Computed values

## CuZn₂AlS₄ (I4̄2m), temperature: 300, bands: hse06, carriers: holes, doping: 19
AMSET (r2SCAN's bands fitted to HSE06's, with spin-orbit coupling) results
hole mobility at 300 K (AMSET): 21 cm² V⁻¹ s⁻¹
μh (AMSET, 300 K, second-best axis): 17 cm² V⁻¹ s⁻¹
fraction of hole scattering due to polar phonons in the pure crystal at 300 K: 96 %
Fröhlich scattering rate for holes in the pristine material at 300 K: 65.4 per ps
hole drift mobility μ computed using AMSET at a carrier density of 10¹⁹ cm⁻³ and 300 K: 15 cm² V⁻¹ s⁻¹
AMSET electrical conductivity at 300 K for a hole concentration of 10¹⁹ cm⁻³: 25 S/cm

## LiHoS2 (R-3m), temperature: 300, carriers: holes, doping: 19
AMSET in r2SCAN with spin-orbit coupling results
hole mobility at 300 K (AMSET): 17 cm² V⁻¹ s⁻¹
AMSET-predicted Seebeck coefficient α at nh = 10¹⁹ cm⁻³ and T = 300 K: 348 μV/K
AMSET power factor S²σ at optimal hole doping at 300 K: 12.9 μW/(cm K²)

## calcium magnesium nitride (P3̄m1), temperature: 300, carriers: holes, doping: 19
AMSET in r2SCAN with spin-orbit coupling results
hole mobility at 300 K (AMSET): 19 cm² V⁻¹ s⁻¹
AMSET-predicted Seebeck coefficient α at nh = 10¹⁹ cm⁻³ and T = 300 K: 356 μV/K
AMSET power factor S²σ at optimal hole doping at 300 K: 27.0 μW/(cm K²)

## LiAgS (F4̄3m), temperature: 300, carriers: holes, doping: 19
AMSET in r2SCAN with spin-orbit coupling results
hole mobility at 300 K (AMSET): 17 cm² V⁻¹ s⁻¹
AMSET-predicted Seebeck coefficient α at nh = 10¹⁹ cm⁻³ and T = 300 K: 323 μV/K
AMSET power factor S²σ at optimal hole doping at 300 K: 30.9 μW/(cm K²)

## CuZn₂GaS₄ (I4̄), temperature: 300, bands: hse06, carriers: holes, doping: 19
AMSET (r2SCAN's bands fitted to HSE06's, with spin-orbit coupling) results
hole mobility at 300 K (AMSET): 34 cm² V⁻¹ s⁻¹
μh (AMSET, 300 K, second-best axis): 35 cm² V⁻¹ s⁻¹
fraction of hole scattering due to polar phonons in the pure crystal at 300 K: 95 %
Fröhlich scattering rate for holes in the pristine material at 300 K: 55.6 per ps
hole drift mobility μ computed using AMSET at a carrier density of 10¹⁹ cm⁻³ and 300 K: 26 cm² V⁻¹ s⁻¹
AMSET electrical conductivity at 300 K for a hole concentration of 10¹⁹ cm⁻³: 41 S/cm

## K₆MgO₄ (P6₃mc)
AMSET (r2SCAN's bands fitted to HSE06's, with spin-orbit coupling) results
hole mobility at 300 K (AMSET): 1 cm² V⁻¹ s⁻¹
AMSET power factor S²σ at optimal hole doping at 300 K: 4.8 μW/(cm K²)
AMSET-predicted Seebeck coefficient α at nh = 10¹⁹ cm⁻³ and T = 300 K: 408 μV/K
AMSET electrical conductivity at 300 K for a hole concentration of 10¹⁹ cm⁻³: 3 S/cm
maximum p-type thermoelectric figure of merit at 300 K (assumed κL): 0.13
μh (AMSET, 300 K, second-best axis): 1 cm² V⁻¹ s⁻¹

## wurtsalt ZnZrN₂, temperature: 300, carriers: holes, doping: 19
AMSET in r2SCAN with spin-orbit coupling results
hole mobility at 300 K (AMSET): 122 cm² V⁻¹ s⁻¹
AMSET-predicted Seebeck coefficient α at nh = 10¹⁹ cm⁻³ and T = 300 K: 275 μV/K
AMSET power factor S²σ at optimal hole doping at 300 K: 24.7 μW/(cm K²)

## MgS2 (Pa-3), temperature: 300, carriers: holes, doping: 19
AMSET in r2SCAN with spin-orbit coupling results
hole mobility at 300 K (AMSET): 23 cm² V⁻¹ s⁻¹
AMSET-predicted Seebeck coefficient α at nh = 10¹⁹ cm⁻³ and T = 300 K: 444 μV/K
AMSET power factor S²σ at optimal hole doping at 300 K: 42.8 μW/(cm K²)